formula, space group, system, experimental value, theory, remark, result
orthorhombic copper cadmium germanium selenide, -, -, "band gap = 1.2 eV (wurtz-stannite, 300 K, direct)", DFT-HSE06, doubtful, computed maximum gap around the Fermi energy 0.945 eV
RbKMg2H6, No. 123, "Ba-on-K substitution, 1 in 4", -, optB86b-vdW, -, computed maximum gap around the Fermi energy 2.433 eV; computed E_gap (HOMO-LUMO) 0.000 eV
ilmenite-type lithium metaniobate, No. 148, "Ta-on-Nb substitution, 1 in 8", "undoped LiNbO3 (trigonal, R3c): band gap = 4.0 eV", HSEsol, -, computed maximum gap around the Fermi energy 5.618 eV; computed E_gap (HOMO-LUMO) 5.618 eV
Li4MoO5, No. 2, "H-on-O substitution (site 2 of 5), 1 in 20", -, DFT-r2SCAN, -, computed maximum gap around the Fermi energy 2.310 eV; computed E_gap (HOMO-LUMO) 0.776 eV
ordered Ga0.75Al0.25Se, No. 186, "neutral Se vacancy (site 3 of 4), 48-atom cell", -, HISS, -, computed maximum gap around the Fermi energy 1.072 eV; computed E_gap (HOMO-LUMO) 1.072 eV
Sn2PtSe6, No. 162, "neutral Pt antisite on the Sn site, 27-atom cell", -, rVV10, -, computed maximum gap around the Fermi energy 0.310 eV; computed E_gap (HOMO-LUMO) 0.310 eV
Mn2GeI6, P-31m, -, -, mTASK, not the ground state, computed maximum gap around the Fermi energy 3.428 eV; computed E_gap (HOMO-LUMO) 3.428 eV
In2AlN3, No. 146, -, -, DFT (LDA), -, computed maximum gap around the Fermi energy 0.662 eV; computed E_gap (HOMO-LUMO) 0.662 eV